1. monoclinic Au2CuIn4 [C2/m, No. 12], at 1 GPa: SG4 atomic volume 20.2 Å^3/atom